Computed values

compound & space group & system & functional & result \\
\hline
Y$_{3}$Au$_{2}$Zn & P4/mmm & - & DFT (PBEsol) & density of states within about 0.4 eV of the Fermi level 0.731 states/eV per atom \\
ScAl2GaN4 & Pmm2 & - & PET-MAD-S 1.6 (machine-learned potential) & volume 12 Å³/atom \\
Cs$_{2}$KMoF$_{6}$ & Fm$\bar{3}$m & - & HSEsol & volume 19 Å³/atom \\
Sn$_{3}$S$_{2}$Se$_{4}$ & Cm & under biaxial strain of +1.5% in the (001) plane & vdW-DF-C09 & computed smallest direct gap 0.809 eV \\
Ti$_{3}$Mo$_{3}$Al$_{2}$ & Pmm2 & - & hybrid DFT (HSE06) & computed band gap 0.0 eV \\
HfVSi$_{2}$O$_{7}$ & C2 & P = 4.5 GPa & WC & largest spin moment on one atom 2.478 μB \\
AgLaF4 & P4/mmm & - & DFT (r2SCAN) & computed band gap 3.2 eV \\
TaVMoIr & F$\bar{4}$3m & - & DFT-LDA & formation energy -0.3 eV/atom \\
W$_{3}$Ta & R$\bar{3}$m & - & HISS & volume 16 Å³/atom \\
titanium orthosilicate (TiSiO$_{4}$) & F$\bar{4}$3m & under biaxial strain of -1.5% in the (001) plane & DFT (r2SCAN) & density 1.903 g/cm³; mean distance to the nearest neighbour 1.645 Å; shortest distance from Ti to its first shell of neighbours 1.796 Å; longest distance from Ti to its first shell of neighbours 1.796 Å; strain normal to the (001) plane 2.226 % \\
Zn$_{7}$S$_{2}$Te$_{5}$ & R3m & - & r2SCAN+rVV10 & formation energy -0.6 eV/atom \\
ZnHg$_{4}$Se$_{4}$Te & I$\bar{4}$m2 & - & HISS & volume 29 Å³/atom \\
CaNiGeH & P4/nmm & - & DFT (PBEsol) & resistivity at 300 K 23 μΩ cm \\
RuSn & Pm-3m & - & DFT (r2SCAN) & density 11.01 g/cm³; mean distance to the nearest neighbour 2.782 Å; lattice constant a 3.212 Å; mean distance from the Sn site to its 8 nearest neighbours 2.782 Å \\
Ta2VMo2 & R-3m & - & HISS & lowest optical phonon at the zone centre (negative if imaginary) 154.6 cm⁻¹ \\
HgPdAu$_{6}$ & I4/mmm & - & hybrid DFT (HSE06) & formation energy -0.1 eV/atom \\